First-principles data

La4O3N in Pm-3m, no. 221 by r²SCAN → formation energy -2.71 eV/atom
AuAlTe2 in I-42d by HSE06+D3 → formation energy -0.29 eV/atom
SrN4 in Pnma, no. 62 by r²SCAN → formation energy -0.33 eV/atom
YCu3 in Pmmn, no. 59, spin-unpolarized by r²SCAN → formation energy -0.17 eV/atom
Zr2Ni2InBi in I-42d by r²SCAN+rVV10 → formation energy -0.57 eV/atom
molybdenum trifluoride in Pm-3m, no. 221 by r²SCAN+U → formation energy -2.77 eV/atom
BeRuNOF5 in P-1, no. 2 by optB86b-vdW → formation energy -1.99 eV/atom
TiNb2O in P21/m, no. 11 by r²SCAN+rVV10 → formation energy -1.32 eV/atom
GdLu3O6 in R3, no. 146 by HSE → formation energy -3.60 eV/atom
La2NiS in Cmcm, no. 63 by r²SCAN → formation energy -1.30 eV/atom
Ca2Zr7O16 in P-1, no. 2 by r²SCAN → formation energy -3.67 eV/atom
GST124 in C2/m, no. 12 by r²SCAN+rVV10 → formation energy -0.11 eV/atom; vs expt.: GeSb2Te4 (layered tetradymite-like, R-3m): formation enthalpy = -79.14 kJ/mol, or -0.1172 eV/atom (298 K, silver-saturated, extrapolated from 455-505 K, EMF of galvanic cells)
Fe3AlSn2 in P6/mmm, no. 191 by r²SCAN → formation energy 0.02 eV/atom
Nb3N4 in I-43m, no. 217 by r²SCAN → formation energy -1.04 eV/atom
Lu3GaSe2 in I4/mmm, no. 139 by r²SCAN → formation energy -1.45 eV/atom
GdTiMoO6 in P21/m by r²SCAN+U → formation energy -3.00 eV/atom
Zn2AsP in P212121, no. 19 by r²SCAN+rVV10 → formation energy -0.21 eV/atom
LaHgGaTiO6 in Pc, no. 7 by r²SCANh → formation energy -2.56 eV/atom
BeSnAsP in Cc, no. 9 by HSE → formation energy -0.27 eV/atom
Cs8Te in I4/m, no. 87 by r²SCAN → formation energy -0.36 eV/atom
Sn3Te2Se in Cm by r²SCAN+rVV10 → formation energy -0.33 eV/atom
Ru4Os5Ga3Al3Si9 in P-1, no. 2 by r²SCAN → formation energy -0.54 eV/atom
KBiTiVO6 in Pma2, no. 28 by r²SCAN → formation energy -2.47 eV/atom
Zr4BeSiB6 in P-6m2, no. 187 by r²SCAN → formation energy -0.82 eV/atom